DFT results

1. (0001) face of β-Si$_{3}$N$_{4}$ bearing 6.0 NH$_{2}$ and 6.0 NH per 100 Å², reaction N-H* + B(NMe2)3 → N-B(NMe2)2* + HNMe2 (first ligand exchange), lateral cell size 1.50 nm²: r2SCAN+rVV10 H-N distance at the transition state (a bond that the reaction forms) 1.31 Å, B-N distance at the transition state (a bond that the reaction forms) 1.68 Å, N-H distance at the transition state (a bond that the reaction breaks) 1.30 Å, B-N distance at the transition state (a bond that the reaction breaks) 1.65 Å, lower bound on the transition state's imaginary frequency 1332 cm-1
2. product complex of the gas-phase ligand exchange Rh(C2H4)2(acac) + AlCl3 → Rh(C2H4)2Cl + Al(acac)Cl2, singlet; acac: acetylacetonate: ωB97X-D3(BJ) Al-O distance (bond that the reaction forms) 1.82 Å, Al-O Mayer bond order (bond that the reaction forms) 1.50
3. the reaction SiH3Cl* → SiH3* + Cl* on Ni/Si-terminated NiSi(111) precovered with 1.3 iPr-amd per nm², 1.54 nm² cell, iPr-amd: N,N'-diisopropylacetamidinate: r2SCAN+rVV10//rev-vdW-DF2 (remark: the same calculation in rev-vdW-DF2 missed its lab check on clean surfaces' barriers; an adsorbed state may be short-lived; only an estimate, as no saddle converged) activation barrier from the adsorbed reactant 0.02 eV
4. amorphous In-Ga-Zn oxide (In:Ga:Zn = 2:1:3), In atom (neighbours O at 2.01, 2.09, 2.09 and 2.11 Å; nearest metal In at 3.11 Å; 2.25 Å from the defect) at an O vacancy (charge +2; the missing O was bonded to 2 In and 2 Zn; nearest metals Zn at 2.1 Å, In at 2.3 Å, In at 2.3 Å, Zn at 2.4 Å and Zn at 3.5 Å): HSE06 on r2SCAN geometries (remark: such values missed their lab check, which had only other elements; a learned potential made the glass) quadrupole coupling C_Q of ¹¹⁵In 364 MHz, field-gradient asymmetry η 0.78
5. SiHCl$_{3}$ adsorbate on Si-terminated Mo$_{3}$Si(110) bearing 14.8 F atoms nm⁻², lateral cell area: 1.35 nm²: rev-vdW-DF2 (remark: the surface itself rearranges; the layer rearranges into a lower form than its reference; may include a further rebuilding of the surface) net Bader charge on the adsorbate 0.03 e, work function change on adsorption -0.21 eV, highest harmonic wavenumber of the adsorbate 2236 cm-1
6. amorphous In-Zn-O with In:Zn = 5:1, In atom (bonded to 4 O; 3.56 Å from the defect) at an O vacancy holding two H (charge +2; as one H on metal and a hydroxyl; the missing O was bonded to 2 In and 1 Zn; nearest metals Zn at 1.8 Å, In at 2.2 Å, In at 2.5 Å, In at 3.4 Å and In at 3.4 Å): LAK on r2SCAN geometries (remark: such values missed their lab check, which had only other elements; a learned potential made the glass) quadrupole coupling C_Q of ¹¹⁵In -401 MHz
7. α-cristobalite SiO2(101) with 4.9 single silanols per nm², Ga atom (in C4H11GaN2; bonded to 2 N, and to 2 O of the surface) of the adsorbed product of the step O-Ga(NMe2)2* + H → O-Ga(NMe2)(NMeCH2)* + H2 (earlier: Ga(NMe2)3 monomer binds at O-H and loses NMe2 as HNMe2), coverage 0.61 per nm²: r2SCAN on r2SCAN+rVV10 geometries (remark: the product may have lower forms) Bader charge of Ga (ground state) 1.79 e, Bader charge of Ga (with the core hole, counting its charge) 2.14 e, adsorbate's gain of Bader electrons with the core hole (which overstates the charge transfer) 0.26
8. α-Al$_{2}$O$_{3}$, C atom occupying an O lattice site complexed with a Cl atom occupying an O lattice site (CO–ClO), charge 0, spin 1/2, about C1 symmetry, nucleus: C with 4 Al at 1.90 to 1.97 Å, part of the defect and with the most spin: PBEsol on HSE06 geometries isotropic ¹³C hyperfine coupling a 38.0 MHz, axial ¹³C hyperfine coupling b (A∥ = a + 2b) 61.8 MHz, net spin on the atom (in its Voronoi cell) 0.695 electrons
9. the reaction N2H4* → NH2NH* + H* on Ru(0001) precovered with 2.9 tmm per nm², 1.02 nm² cell, tmm: trimethylenemethane: harmonic transition-state theory on optB88-vdW//rev-vdW-DF2 (remark: the same calculation in rev-vdW-DF2 missed its lab check on clean surfaces' barriers; any barrier to entering the layer is left out) log10 of the reaction probability per collision from the gas (300 °C, if the layer doesn't block it) -4.2
10. pristine (101) facet of anatase TiO$_{2}$, O atom (bonded to C, and to Ti of the surface) of intact adsorbed CF3COOH, surface concentration Γ = 0.86 nm⁻²: HSE06 ΔSCF on r2SCAN+rVV10 geometries (remark: not checked against measurements) core-level O 1s binding-energy shift (relative to O bonded to C in gaseous CF3COOH) -1.18 eV
11. Si, Au on a lattice site complexed with an interstitial Mn atom (Au$_{Si}$–Mn$_{i}$), net charge 0, S = 2 spin state, roughly Cs-symmetric: r2SCAN on HSE06 geometries (remark: sensitive to the k-mesh) net spin on all the Au atoms -0.09 electrons, net spin on all the Mn atoms 3.79 electrons, net spin on all the Si atoms 0.29 electrons
12. ZrHfO$_{4}$ (space group Pc), Al atom occupying a Hf lattice site complexed with an Y atom occupying a Zr lattice site (AlHf–YZr), polar orthorhombic phase, Hf and Zr in alternate (001) planes, charge -1, spin 1/2, about C1 symmetry, nucleus: Al with 6 O at 1.91 to 2.02 Å, part of the defect, 1.93 Å from the atom with the most spin: r2SCAN on HSE06 geometries (remark: this charge is never the stable one) quadrupole coupling eQVzz/h of ²⁷Al 3.09 MHz, net spin on the atom (in its Voronoi cell) -0.009 electrons